Y12Sn4SiS28 (P1) by r2SCAN+rVV10 -> net magnetic moment 0.00 μB/atom
Cu3AsTe4 (Pmn21) by r2SCAN -> net magnetic moment 0.00 μB/atom
RaFe2(PO4)2 (P21/c) by r2SCAN+U -> net magnetic moment 0.00 μB/atom
TaMoTe4 (Pmn21) by vdW-DF-cx -> net magnetic moment 0.00 μB/atom
V2Mn4Al3 (P-3m1) by r2SCAN -> net magnetic moment 0.00 μB/atom
Fe5In2Si (I4/mmm) by r2SCAN -> net magnetic moment 0.00 μB/atom
ScInTe3 (R3m) by r2SCAN+rVV10 -> net magnetic moment 0.00 μB/atom
strontium orthogermanate (Sr2GeO4) (I4/mmm) by r2SCAN -> net magnetic moment 0.00 μB/atom
CsLi2Cl3 (Pbcn) by r2SCAN -> net magnetic moment 0.00 μB/atom
perovskite InCrO3 by r2SCAN+rVV10 -> net magnetic moment 0.00 μB/atom
Sc4AgZn3 (P4/mmm) by r2SCAN -> net magnetic moment 0.00 μB/atom
V2RuPt (Cmmm) by r2SCAN -> net magnetic moment 0.00 μB/atom
TlAg2GaTe4 (I-4) by HSE06+D3 -> net magnetic moment 0.00 μB/atom
Ta4Os (I4/m) by r2SCAN -> net magnetic moment 0.00 μB/atom
TiGe (P213) by r2SCAN -> net magnetic moment 0.00 μB/atom
tristrontium aluminate (Sr3Al2O6) (P21/c) by r2SCAN+rVV10 -> net magnetic moment 0.00 μB/atom
Ti3Ir2In3 (P-62m) by r2SCAN -> net magnetic moment 0.00 μB/atom
aluminum diboride (AlB2) (P6/mmm) by PBEsol -> net magnetic moment 0.00 μB/atom
TbRh3In2 (P-3m1) by r2SCAN (remark: 4f moments left out) -> net magnetic moment 0.00 μB/atom
Ta3Nb2Ge4 (P21/c) by r2SCAN -> net magnetic moment 0.00 μB/atom
Sr2PtZn (R3m) by rev-vdW-DF2 -> net magnetic moment 0.00 μB/atom
Sc3CoSb2 (Pnma) by r2SCAN -> net magnetic moment 0.00 μB/atom
ScSF (Cmcm) by r2SCAN -> net magnetic moment 0.00 μB/atom
Rh5Ir3 (P4/mmm) by r2SCAN -> net magnetic moment 0.00 μB/atom